When an O atom (bonded to 2 In and 1 Zn; 3.91 Å from the defect) at an O vacancy (charge +2; the missing O was bonded to 2 In and 1 Ga; nearest metals In at 2.1 Å, In at 2.3 Å, Ga at 2.7 Å, Ga at 3.3 Å and Ga at 3.9 Å) in low-density a-InGaZnO4 (ρ = 4.75 g/cm³) is calculated with DFT-r2SCAN (remark: not checked against measurements; a learned potential made the glass; without the cell's charged background, about 0.2 eV higher per unit of positive charge; with the core hole its sign may differ), the initial-state O 1s binding-energy shift (relative to its element's mean in the defect-free film) is -0.18 eV and the initial-state O 1s binding-energy shift (relative to the same atom without the defect) is -0.07 eV.